{"compound": "CuZnO2", "space_group": "P-6m2", "method": "DFT (PBE)", "remark": "doubtful: the cell is unstable against strain in DFT", "VRH Young's modulus [GPa]": 56.40}
{"compound": "PtSi", "space_group": "Pm-3m", "system": "on the lattice of CoSi", "method": "DFT (PBEsol)", "VRH Young's modulus [GPa]": 236.5, "Hill-averaged Poisson ratio": 0.447}
{"compound": "BaPbOS", "space_group": "R3m", "method": "DFT (PBE)", "remark": "doubtful: the cell is unstable against strain in DFT", "VRH Young's modulus [GPa]": 35.53, "Hill-averaged Poisson ratio": 0.378, "vL (polycrystal) [km s⁻¹]": 3.201, "polycrystalline shear wave velocity [km s⁻¹]": 1.419, "Debye temperature ΘD from the average sound velocity [K]": 162.1}